DFT results

monoclinic Au5 Ni3 Pt1 Sc9 (Cm, #8), distant dopant pair | optB88-vdW (remark: doubtful: it includes the strain energy of another functional's geometry) | pair interaction energy (negative = attractive) -0.123 eV
monoclinic Al4 Ga4 N7 O1 (Cm, #8), closely spaced impurity pair | DFT (r2SCAN) (remark: doubtful) | pair interaction energy (negative = attractive) 0.371 eV